Calculated properties

a P4_2/mnm TaO2 (100) contact to P4/nmm LaOCl (001) was studied in r2SCAN+rVV10 with HSE06 band edges (remark: this method failed a lab check: a barrier's change between two metals on one substrate), where its electron injection barrier equals 1.79 eV and its hole injection barrier equals 3.81 eV.
VAu2 deposited on F-terminated diamond (100) was studied in r2SCAN with HSE06 band edges (remark: this method failed its lab check), where its electron injection barrier equals 1.68 eV and its hole injection barrier equals 3.62 eV.
a Fd-3m PrMg2 (111) contact to Fm-3m HfO2 (111) was studied in r2SCAN+rVV10 with HSE06 band edges (remark: this method failed a lab check: a barrier's change between two metals on one substrate; 4f levels left out), where its electron injection barrier equals 0.98 eV and its hole injection barrier equals 4.45 eV.
Within r2SCAN with HSE06 band edges, Ca5Ag3 deposited on diamond (100) (remark: this method failed its lab check) is found to have an electron injection barrier of 4.31 eV and a hole injection barrier of 0.98 eV.
Within r2SCAN with HSE06 band edges, Ni on 3C-SiC(110) (remark: this method failed its lab check) is found to have an electron injection barrier of 0.74 eV and a hole injection barrier of 1.48 eV. Experiment gives Ni on SiC (3C) a Schottky barrier for electrons of 0.56 eV ((100) face, grown on 3C-SiC, I-V). Experiment gives Ni on SiC (4H) a Schottky barrier for holes of 1.43 eV (3e+15 carriers per cm³, 300 K, p-type, I-V).
WRh3 deposited on GaN (000-1) was studied in r2SCAN with HSE06 band edges (remark: this method failed its lab check), where its electron injection barrier equals 1.51 eV and its hole injection barrier equals 1.64 eV.
Ir deposited on In2AsP (001) was studied in r2SCAN with HSE06 band edges (remark: this method failed a lab check: a barrier's change between two contacts on one III–V crystal; this method failed a lab check: a barrier's change between two nitrides or other such compounds on Si or Ge), where its electron injection barrier equals 0.11 eV and its hole injection barrier equals 0.64 eV.
Ag (001) on a Zr-terminated CaZrO3 (010) substrate was studied in r2SCAN+rVV10 with HSE06 band edges, where its electron injection barrier equals 2.18 eV.